DFT results

crystal & symmetry & case & method & remark & highest optical phonon frequency at Γ [cm-1] \\
\hline
Lu2Sn & P63/mmc & - & HSE06 hybrid DFT & without LO-TO splitting & 145 \\
trigonal AlGa2N2As & P3m1 & - & DFT (PBEsol) & without LO-TO splitting & 682 \\
trigonal AlCo2Si2 & P-3m1 & - & HSE06 hybrid DFT & without LO-TO splitting & 441 \\
chalcopyrite GaAgTe2 & - & [100]–[001] shear strain: +2.4% & HSE06 hybrid DFT & without LO-TO splitting & 205 \\
tetragonal Ga6PdCa & P4/mmm & fixed CaPdAl6 cell & HSE06 hybrid DFT & without LO-TO splitting & 232 \\
orthorhombic W5Sc & Cmmm & - & HSE06 hybrid DFT & without LO-TO splitting & 307 \\
orthorhombic ordered Ga0.2Al0.8N & Immm & uniaxial strain ∥ [010]: +1.5% & DFT (PBEsol) & without LO-TO splitting & 775 \\
cubic ordered Ge2.5Si0.5N4 & F-43m & - & DFT (PBEsol) & without LO-TO splitting & 855 \\
rhombohedral CdSiF6 & R-3 & - & HSE03 & without LO-TO splitting & 707 \\
cubic InCoRuSc & F-43m & - & DFT (PBEsol) & without LO-TO splitting & 226 \\
trigonal SnSrF6 & P312 & - & WC & without LO-TO splitting & 548 \\
monoclinic CoTe5 & P2/m & - & BEEF-vdW & doubtful; without LO-TO splitting & 200 \\